Computed values

Calculations on C$_4$H$_{16}$Cl$_6$N$_2$Pt (Immm) with HSE06+BSE (remark: doubtful: the result may have an error that comes from the set-up or the analysis) yield a spectral position of the lowest-energy bright exciton of 2.720 eV.